Calculations on the reaction O-SiH2(NEt2)* + OH → O-SiH(NEt2)(OH)* + H (ligand's substitution by a radical; following O-H* + SiH2(NEt2)2 → O-SiH2(NEt2)* + HNEt2; the grafted Si is bonded to one O of the surface) on hydroxylated α-cristobalite SiO2(101) with 4.9 single silanols per nm² (in-plane supercell area 1.63 nm²) with r2SCAN+rVV10 (remark: not checked against measurements) yield a reaction energy from separated reactants to separated products of -1.84 eV and an energy of reaction from isolated reactants to adsorbed products, before any product desorbs of -1.70 eV. With rev-vdW-DF2, we obtain for Hf(NH2)Br2* → Hf(NH)Br2* + H* on Hf/N-terminated HfN(100) (remark: this method puts whole depositions too far uphill) a reaction energy at infinite separation of the adsorbed species of -0.36 eV. With HSE06 on r2SCAN geometries, we obtain for an H atom (neighbours Ga at 1.54 Å (which has 4 O); nearest O at 2.40 and 2.72 Å) at an O vacancy holding one H (charge -1; as H on metal; the missing O was bonded to 3 Ga; nearest metals Ga at 1.6 Å, Ga at 1.7 Å, Ga at 2.1 Å, Ga at 3.2 Å and Ga at 3.6 Å) in amorphous Ga-Zn oxide (Ga:Zn = 5:1) (remark: such values missed their lab check, which had only other elements; a learned potential made the glass; metals trap two of the electrons) a ²H QCC (C_Q) of 0.078 MHz and a quadrupole asymmetry parameter η of 0.08. Calculations on Rh(acac)3* ⟶ Rh(acac)2* + acac* over Rh(211) at an acac precoverage of 1.1 nm⁻² (1.78 nm² cell, acac: acetylacetonate) with harmonic transition-state theory on rev-vdW-DF2 (remark: this method missed its lab check on clean surfaces' barriers; any barrier to entering the layer is left out; DFT didn't follow the whole path; may be too fast, as any rise to the separated fragments isn't counted) yield a base-10 logarithm of the reaction probability per incident gas molecule at 300 °C, if not blocked by the layer of 0.0. Calculations on 4H-SiC (P63mc) with Mn on 6.25% of the C sites (3.0×10²¹ cm⁻³) (periodic array of neutral dopants, site beside 4 Si (hexagonal), at the undoped r2SCAN lattice, site symmetry m, no spin-orbit coupling) with LAK on r2SCAN geometries (remark: not checked against measurements; another form is close in energy, and other methods may prefer it) yield a calculated band center of the lowest spin-majority impurity band in the band gap, measured from the valence band maximum of 0.49 eV, a calculated low-energy edge of the first majority-channel impurity band in the forbidden gap, referenced to the valence band edge of 0.18 eV, a calculated top of the lowest impurity band in the majority-spin channel in the band gap, measured from the valence band maximum of 0.80 eV, an occupation of the lowest in-gap majority-spin impurity band of 100 %, a percentage of the lowest majority-spin impurity band in the gap residing on Mn of 67 % and a Mn-neighbor fraction of the lowest majority-spin IB in the gap of 11 %. Calculations on gaseous Ge(OH)(iPr-amd) (name: (N,N'-diisopropylacetamidinato)(hydroxo)germanium) with ωB97M-V//ωB97X-D3(BJ) (remark: not checked against measurements; the ion is at best metastable) yield a VDE (rearranged anion) of 1.00 eV. Calculations on a substitutional Hg dopant in cubic diamond (C) (charge 0, spin 1, about C2v symmetry, nucleus: C with 4 C at 1.49 to 1.57 Å, 1.49 Å from the atom with the most spin, mean of 4 alike) with DFT-HSE06 yield an isotropic ¹³C hyperfine coupling constant of -9.88 MHz, a ¹³C anisotropic hyperfine parameter b (A∥ = a + 2b) of 0.67 MHz, a local spin population from Voronoi analysis of 0.000 electrons, a s-orbital spin population in the atom's PAW sphere of -0.003 electrons and a spin-up minus spin-down p occupation in the atom's PAW sphere of -0.009 electrons. Calculations on BH3 adsorbed on Ru(0001) precovered with 3.1 Me-amd per nm² (1.59 nm² cell, Me-amd: N,N'-dimethylacetamidinate) with rev-vdW-DF2 yield a nearest-neighbour B_ads–Ru_surf distance of 2.21 Å, a nearest-neighbour H_ads–Ru_surf distance of 1.72 Å and a longest B–H bond in the adsorbed species of 1.37 Å.